Simulation summary

clean w-ZnO(10-10), reaction Zn* + B(CH3)3(g) → [1 B in Zn's place, with 1 CH3 adsorbed]* + Zn(CH3)2(g) at a top Zn atom (originally bonded to 3 O), 1.34 nm² supercell / HSE06-D3(BJ)//r²SCAN+rVV10 (remark: not checked against measurements) / energy change of the conversion reaction: -0.75 eV
InGaZnO4 (amorphous, 6.9 surface OH per nm²), C atom (in a molecule with no bond to the surface; bonded to 3 H and C; one of 2 alike) of intact adsorbed Ru(EtCp)2, 0.86 nm⁻² coverage / r²SCAN+rVV10 (remark: one small patch, and a learned potential made the glass; the surface is metastable, as it has a lower form) / length of the C–H bond: 1.09 Å / C–C bond length: 1.52 Å / z coordinate relative to the highest non-hydrogen atom of the slab without adsorbate: 1.1 Å
hexagonal GaN, substitutional manganese on the gallium site (MnGa), defects with charge -1 and 5 unpaired electrons, no phonon scattering by free carriers, mean over crystal directions / r²SCAN + T-matrix and Boltzmann transport (remark: this method missed its lab check on dopants that give free carriers; the defect's scattering is probably a little low; leaves out scattering by the defect's spin or reorientation) / n_defect for a 10% reduction in κL at 300 K: 2.3e+19 per cm³ / n_defect for a 50% reduction in κL at 300 K: 3.2e+20 per cm³
unimolecular decomposition of WCl5(SH)(g) to WCl4(SH)(g) and Cl(g) / r²SCAN-D4//ωB97X-D3(BJ) (remark: not checked against measurements) / bond dissociation energy at 0 K: 2.07 eV
wet-etch step in which aqueous F⁻ breaks the Si-O bond of the SiO2 cluster model Si(OH)3-OSi(OH)3, no further explicit waters, etchant at 1 mol/L, associative path / ωB97M-V/SMD//B3LYP-D4 (remark: this method missed its lab check; the change with temperature is unreliable; with so few waters the separated reactants lie too high, so the etchant seems too reactive) / activation free energy at 80 °C (largest rise from the reactants or any earlier minimum): 39.9 kJ/mol / log10 of the reaction rate per bond in 1/s from the Eyring equation at 80 °C with 1 M etchant: 7.0
α-cristobalite SiO2(101) with 4.9 single silanols per nm², surface O atom (bonded to Si, and to Hf of the adsorbate; 0.4 Å below the adsorbate-free surface's top heavy atom) beside the adsorbed product of the step O-Hf(C5H5)(NMe2)2* + H2O → O-Hf(C5H5)(NMe2)(OH)* + HNMe2 (earlier: HfCp(NMe2)3 binds at O-H and loses NMe2 as HNMe2), coverage 0.61 per nm² / r²SCAN on r²SCAN+rVV10 geometries (remark: the product may have lower forms) / Q_Bader of O (ground state): -1.48 e / Bader charge of O with the core hole (hole charge included): -0.85 e
the gas-phase dissociative ionization e⁻ + CH2CHO → C2H3⁺ + O + 2 e⁻, parent molecule: vinoxy radical / r²SCAN-D4//ωB97X-D3(BJ) (remark: not checked against measurements) / 0 K thermochemical limit for the reaction: 14.30 eV
Si(110), with one H on each top Si atom, reaction Si-H* + MoO2Cl2 → Si-MoO2Cl* + HCl (ligand exchange on a hydrogen-ended surface), 1.25 nm² cell / rev-vdW-DF2//r²SCAN+rVV10 (remark: not checked against measurements) / activation barrier relative to the adsorbed state: 1.78 eV / ΔE‡ measured from the infinitely separated reactants: 1.46 eV / ΔE‡_rev (adsorbed products): 0.85 eV / energetic span of the reaction path, desorption included (largest rise from any state to a later one): 1.78 eV
amorphous In-Ga-Zn oxide (In:Ga:Zn = 3:1:2), H atom (neighbours Zn at 1.90 Å (which has 4 O), In at 2.08 Å (5 O), In at 2.44 Å (5 O); nearest O at 2.27 and 2.30 Å) with the most spin in its sphere at interstitial H (charge 0; as H on metal; nearest metals Zn at 1.9 Å, In at 2.1 Å, In at 2.4 Å, Zn at 2.8 Å and In at 3.3 Å) / LAK on r²SCAN geometries (remark: a learned potential made the glass; the structure isn't a minimum in HSE06; this form is never the stable one in HSE06) / site-projected s spin magnetisation (PAW sphere): 0.192 electrons
cyclo[C(CH2CH3)CH2CH2CH2CH2]* → cyclo[C(CH2CH3)CH2CH2CH2CH]* + H* on Ir(211) / rev-vdW-DF2 (remark: this method missed its lab check; the top lies below the separated reactants or products) / forward barrier Ea,fwd, referenced to the adsorbed reactant: -0.04 eV
zinc-blende SiGe in F-43m, Re on Si's site, an ordered alloy, net spin 2 μB at charge +1 and 1 μB at charge 0 / HSE06 hybrid DFT (remark: such values missed their lab check) / PL band width W(0 K) for electron capture by the +1 state: 0.09 eV
the reaction Al(N(CH3)2)3I* → Al(N(CH3)2)2I* + N(CH3)2* on Al-terminated θ-CuAl2(001) / rev-vdW-DF2 (remark: DFT didn't follow the whole path) / Al-N bond length in the transition state (breaking bond): 2.00 Å / absolute value of the transition-state imaginary frequency, frozen slab: 7 1/cm / q_Bader(ads) at the TS: -1.03 e / ZPE correction to the forward barrier: -0.03 eV
molybdenite (MoS2) in #194, substitutional manganese on the molybdenum site (MnMo) / HSE06 hybrid DFT (remark: this method missed its lab check) / maximum stable charge state: 1 e
α-Al2O3 in R-3c, Ru on Al's site, net spin 2 μB at charge +1 and 1 μB at charge 0 / HISS (remark: such values missed their lab check) / PL band width W(0 K) for electron capture by the +1 state: 0.75 eV / full width at half maximum of the emission band at 0 K for hole capture at charge 0: 0.72 eV
amorphous indium gallium zinc oxide with an atomic ratio of In:Ga:Zn = 2:3:1, O atom (bonded to 2 In, 1 Ga and 1 Zn; 3.19 Å from the defect) at an O vacancy holding one H (charge +1; as H on metal; the missing O was bonded to 1 In and 2 Ga; nearest metals Ga at 2.0 Å, In at 2.0 Å, Ga at 2.4 Å, Ga at 3.5 Å and Zn at 3.5 Å) / LAK on r²SCAN geometries (remark: such values missed their lab check; a learned potential made the glass) / ¹⁷O quadrupole coupling C_Q (eQV_zz/h): -2.77 MHz
amorphous indium gallium zinc oxide with an atomic ratio of In:Ga:Zn = 10:1:1, O atom (bonded to 3 In and 1 Zn; 3.54 Å from the defect) at interstitial H (charge +1; as a hydroxyl; nearest metals In at 2.5 Å, In at 2.7 Å, Ga at 2.7 Å, In at 2.8 Å and In at 2.9 Å) / HSE06 on r²SCAN geometries (remark: such values missed their lab check; a learned potential made the glass; includes a lasting rearrangement of the glass) / ¹⁷O quadrupole coupling C_Q (eQV_zz/h): -2.28 MHz
reaction Ru(Me-amd)2(CO)2* + O* → Ru(Me-amd)2(CO)* + CO2* on Ru(10-15), Me-amd: N,N'-dimethylacetamidinate / rev-vdW-DF2 (remark: this method puts whole depositions too far uphill) / energy change of the surface reaction, each species adsorbed on its own: -0.07 eV
gas-phase reaction InHCl2 → InCl2 + H / ωB97M-V//PBE0-D3(BJ) (remark: not checked against measurements) / ΔH_diss(298 K) of the bond: 287.1 kJ/mol / reaction free energy at 298 K and 1 bar: 253 kJ/mol / reaction free energy at 500 K and 1 bar: 230 kJ/mol / reaction free energy at 700 K and 1 bar: 206 kJ/mol
the Σ3 (111)[1-10] symmetric tilt grain boundary in fcc Ag / r2SCAN meta-GGA / distance from the center of the largest interstitial hole to the nearest nucleus: 2.05 Å
polar orthorhombic (Pca21) Hf0.25Zr0.75O2 with Gd on 12.5% of the cation sites and compensating vacancies on 3.12% of the O sites, cell and ions relaxed to zero stress, single Zr21Hf7Gd4O62 SQS cell / r²SCAN+rVV10 (remark: the polar phase is strongly distorted; a more distorted form of the stress-free polar phase is lower) / Bader charge of Gd (average): 2.21 e / Bader charge of Zr (average): 2.68 e / Bader charge of Hf (average): 2.72 e / Bader charge of O (average): -1.36 e
gaseous SiH3(StBu), name: (tert-butanethiolato)silane / B2GP-PLYP-D3(BJ)//ωB97X-D3(BJ) (remark: not checked against measurements) / ionisation energy (vertical): 8.86 eV / adiabatic IP: 8.57 eV
Pt2Si in #139, nitrogen interstitial defect (N_{i}) / LAK + defect scattering theory (remark: not checked against measurements; another form has nearly the same energy) / Tr(Δρ0)/(3c) (c → 0): 20.1 μΩ cm per at.%
Al(CH3)2BrCl* → Al(CH3)2Br* + Cl* step on the Al-terminated γ-TiAl(110) slab / harmonic transition-state theory on optB88-vdW//rev-vdW-DF2 (remark: the same calculation in rev-vdW-DF2 missed its lab check on barriers; no saddle, as the path falls straight to the products) / log10(k1/s⁻¹), forward step, T = 200 °C: 5.2 / log10(k1/s⁻¹), forward step, T = 300 °C: 6.4 / log10(k1/s⁻¹), forward step, T = 400 °C: 7.2 / log10(k_rev/s⁻¹) at 300 °C, per site at unit coverages: 7.6
the product complex of the gas-phase abstraction TaCl5 + SiCl3 → TaCl4 + SiCl4, doublet / ωB97M-V//ωB97X-D3(BJ) (remark: not checked against measurements; strong spin-orbit coupling is left out) / H_rel (298 K, separated reactants as zero): -111.8 kJ/mol
gas-phase ligand exchange via proton transfer Al(CH3)3 + (CH3)3CNH2 → Al((CH3)3CNH)(CH3)2 + CH4 / transition-state theory with Eckart tunneling on r²SCAN-D4//ωB97X-D3(BJ) (remark: the same calculation in ωB97M-V missed its lab check on rates) / base-10 logarithm of the limiting high-pressure rate constant k∞ in cm³ molecule⁻¹ s⁻¹ at 100 °C: -15.1 / base-10 logarithm of the limiting high-pressure rate constant k∞ in cm³ molecule⁻¹ s⁻¹ at 200 °C: -15.0 / base-10 logarithm of the limiting high-pressure rate constant k∞ in cm³ molecule⁻¹ s⁻¹ at 300 °C: -15.0 / base-10 logarithm of the limiting high-pressure rate constant k∞ in cm³ molecule⁻¹ s⁻¹ at 400 °C: -14.9
Nb2CS MAX phase in #194, at the r2SCAN equilibrium geometry / DFT (PBEsol) / vF (Fermi-surface average): 5.64 ×10⁵ m/s
Si44N62H26 model of a-SiN:H with 20% hydrogen content, reaction Si-N + CH3OH → Si-OCH3 + H-N of one molecule with one Si-N bond, at one 1.79 Å bond picked for a low transition state and for a low product, with the attacked Si bonded to 1 H and 3 N, and the leaving N to 1 H and 2 Si at angles of 109° and 136° to the bond / PBE0-D3(BJ) on r²SCAN+rVV10 geometries (remark: the glass is a bond-switching model) / computed electronic gap of the cell at k = 0 before the gas molecule enters: 6.19 eV / computed zone-center band gap of the supercell with the intact molecule next to the reaction site: 6.09 eV
amorphous WO3 with 4.1 × 10¹⁴ OH/cm² (model of W native oxide), reaction O-H* + MoO2Cl2 → O-MoO2Cl* + HCl at a full inhibitor layer of bis(dimethylamino)dimethylsilane (bound by SiMe2(NMe2)2 + 2 H* → SiC4H13N* + C2H7N; 2.0 per nm²), less one molecule per cell,, surface cell area 1.46 nm² / HSE06-D3(BJ)//r²SCAN+rVV10 (remark: not checked against measurements; from a constrained structure, not a true saddle; one patch of a glass that a learned potential made) / transition-state level, with the zero of energy at the separated reactants: -1.00 eV / activation energy from the adsorbed state: 0.45 eV / inhibitor-induced shift in transition-state energy (inhibited minus uninhibited surface, each at its best site): -0.68 eV
oxygen-deficient Al-doped rutile TiO2 (2 Ti-site Al and 1 O vacancy in 16 f.u.), lowest-energy arrangement identified, coherent (110) epitaxial film on RuO2, Cm, a ≤ b in the ideal rutile setting, single-domain constant-strain response at 0 K / r²SCAN+rVV10 with PBEsol's Born charges and ε∞ (remark: this method missed its lab check; the rutile cell can't hold a distortion that may lower it; for one orientation of the dopants; the cell is polar, so this may be a frozen ferroelectric's response; undoped rutile TiO2 comes out much too soft) / secant permittivity along the film normal between ±1 MV/cm: 63.9 / induced out-of-plane polarisation at a field of 1 MV/cm, in the stiffer sense: 5.43 μC/cm² / out-of-plane energy storage density at 1 MV/cm (stiffer polarity): 2.69 J/cm³
ClF3 on the bare TiN(100) surface, coverage 0.86 per nm², reacted: split into Cl (on Ti) and 3 × F (on Ti), 3 Cl-F bonds opened / vdW-DF2 / shortest adsorbate–surface F–Ti distance: 1.82 Å
aqueous cleavage of the Si-N bond of Si(NH2)2(OH)-NHSiH3 (a cluster model of silicon nitride) by acetic acid, extra explicit waters: 3, etchant: 1 M, mechanism: associative, path: alternative to the lowest found / LC-ωPBE-D3(BJ)/SMD//B3LYP-D4 (remark: this method missed its lab check; ωB97M-V's Si-N barriers are far below those from measured etch rates) / activation free energy at 25 °C (largest rise from the reactants or any earlier minimum): 55.5 kJ/mol
antipolar orthorhombic (Pbca) Hf0.5Zr0.5O2 with Ti on 6.25% of the cation sites, clamped to the polar phase's (001) plane at -1% biaxial strain, in its own lowest orientation, one quasi-random Hf15Zr15Ti2O64 cell / r²SCAN+rVV10 (remark: not checked against measurements) / shortest cell edge in the pseudocubic setting: 4.968 Å / pseudocubic lattice parameter bpc, with apc ≤ bpc ≤ cpc: 5.070 Å / long-axis lattice parameter of the pseudocubic cell: 5.190 Å